Compound & Symmetry & Case & Functional & Remark & Result \\
\hline
diamond cubic elemental silicon & - & substitutional palladium (PdSi), charge +1, spin 1/2, about C3v symmetry, nucleus: Si with 4 Si at 2.35 to 2.37 Å, 7.83 Å from the atom with the most spin, mean of 3 alike & HSE & - & spin density integrated over the atom's Voronoi cell 0.012 electrons; s-projected spin magnetization within the atom's PAW sphere 0.001 electrons; atomic p spin population ρ$_p$ (PAW sphere) 0.005 electrons \\
β-trisilicon tetranitride & P6$_3$/m & phosphorus-vacancy pair (PSi–VN), charge -3, spin 1/2, on the N site with 3 Si at a mean 1.74 Å, about Cs symmetry, nucleus: Si with 4 N at 1.72 to 1.74 Å, 4.52 Å from the atom with the most spin, mean of 2 alike & DD-PBE0 on HSE06 geometries & its atoms moved far from the named sites & spin density integrated over the atom's Voronoi cell 0.005 electrons \\
4H-carborundum & P6$_3$mc & hydrogen interstitial defect (H$_{\mathrm{i}}$), 4H polytype, charge 0, spin 1/2, about C3v symmetry, nucleus: Si with 4 C at 1.89 to 1.91 Å and 1 H at 1.94 Å, 1.94 Å from the atom with the most spin, mean of 3 alike & r2SCAN on HSE06 geometries & this charge is never the stable one & spin density integrated over the atom's Voronoi cell 0.013 electrons \\
monoclinic hafnium(IV) oxide & - & tungsten interstitial defect (W$_{\mathrm{i}}$), charge +3, spin 1/2, about C1 symmetry, nucleus: Hf with 7 O at 2.04 to 2.25 Å, 3.86 Å from the atom with the most spin & r2SCAN on HSE06 geometries & - & spin density integrated over the atom's Voronoi cell 0.003 electrons \\
HfZrO4 & Pc & Al on Zr's site next to a vacancy of O, polar orthorhombic phase, Hf and Zr in alternate (001) planes, charge +2, spin 1/2, on the O site with 2 Hf and 2 Zr at a mean 2.19 Å, about C1 symmetry, nucleus: Hf with 7 O at 2.02 to 2.34 Å, 2.34 Å from the atom with the most spin & r2SCAN on HSE06 geometries & - & spin density integrated over the atom's Voronoi cell -0.006 electrons \\
α-quartz silicon(IV) oxide & P3$_2$21 & carbon replacing silicon (CSi), charge +1, spin 1/2, about C1 symmetry, nucleus: Si with 4 O at 1.60 to 1.66 Å, 1.66 Å from the atom with the most spin & PBEsol on HSE06 geometries & - & spin density integrated over the atom's Voronoi cell -0.006 electrons \\